Computed values

1. monoclinic BaSe<sub>2</sub> (barium selenide) [No. 12]: r²SCAN+rVV10 number of electrons in occupied 5p states per Ba atom 6.0, occupied Ba 5p band centre relative to the VBM -12.87 eV, number of electrons in occupied 4p states per Se atom 4.8, occupied Se 4p band centre relative to the VBM -2.35 eV
2. orthorhombic CsEuZnSe<sub>3</sub> (cesium europium zinc selenide) [No. 63]: r²SCAN+rVV10 modulus of the zinc nuclear quadrupole coupling e²Qq/h 11.0 MHz, frequency of the uppermost Zn NQR line 3.30 MHz
3. triclinic C<sub>39</sub>H<sub>31</sub>NO<sub>4</sub>S [No. 1]: r²SCAN+rVV10 average electron effective mass 8.70 m0
4. tetragonal intermetallic TiTa<sub>3</sub>Mn<sub>4</sub> [No. 123]: r2SCAN average Bader volume of Ti 9.9 Å3, average Bader volume of Ta 14.5 Å3, average Bader volume of Mn 14.4 Å3
5. Pb2PtPuO6 [C2/m]: r²SCAN shifted to the HSE06 gap calculated E<sub>onset</sub> − E<sub>g</sub> 0.09 eV, direct-transition absorption onset at α = 10 × 10⁴ cm⁻¹ 1.74 eV, α at 589 nm (direct transitions only) 8.6 per μm, maximum theoretical PV efficiency for a 0.5-micrometer-thick absorber (direct absorption only) 29.7 %
6. rhombohedral YAg<sub>3</sub>Se<sub>3</sub> (yttrium silver selenide) [No. 148]: r2SCAN elastic constant C<sub>15</sub> 5.8 GPa
7. La2GeO2S3 [Pnma]: r2SCAN B/G 1.77, longitudinal wave velocity 5.05 km s⁻¹, transverse sound velocity 2.87 km s⁻¹, v<sub>m</sub> 3.19 km s⁻¹, θ<sub>Debye</sub> 351 K, minimal lattice thermal conductivity (k<sub>min</sub>) 0.82 W m-1 K-1
8. monoclinic LiPbVO<sub>4</sub> (lithium lead vanadium oxide) [No. 11]: r²SCAN+rVV10 calculated min. direct gap 3.69 eV, calculated band gap including spin-orbit coupling 3.37 eV
9. Cs2OsO2Br4 [I4/mmm], 189Os Mössbauer spectrum: r²SCAN+rVV10 Os Mössbauer isomer shift with respect to the ¹⁸⁹Ir source -0.51 mm/s
10. tetragonal K<sub>2</sub>MgBr<sub>2</sub>Cl<sub>2</sub> [No. 139]: r²SCAN+rVV10 cell volume per atom 28.2 Å³/atom
11. Mg2Au2Bi [P4/mbm]: r2SCAN hyperbolic bandwidth 0.00 eV, mean imaginary part of the interband dielectric function from 800 to 2500 nm 34
12. orthorhombic RbKPb<sub>2</sub>F<sub>6</sub> (rubidium potassium lead fluoride) [No. 38]: r2SCAN principal component of the electric field gradient at the rubidium site 7.04 ×10²¹ V/m², η of the EFG at Rb 0.69, modulus of the rubidium nuclear quadrupole coupling e²Qq/h 22.7 MHz, frequency of the uppermost Rb NQR line 12.2 MHz, principal component of the electric field gradient at the potassium site 2.30 ×10²¹ V/m², η of the EFG at K 0.03